Simulation summary

According to PET-MAD-S 1.6 (machine-learned potential), PbMgF4 (space group Pmn21) has an atomic volume of 13 Å³/atom. According to HSE06@PBE, SiBr3 (space group C2/m) has a calculated minimum direct energy gap of 5.130 eV. According to PBEsol, Hg2MgSe2Te (space group Immm) has a calculated E_gap of 0.0 eV. At the rev-vdW-DF2 level, AsI3 (space group R-3) (uniaxial strain ε = +1% along [1-100]) (remark: doubtful) shows an electron band mass of 0.47 m0.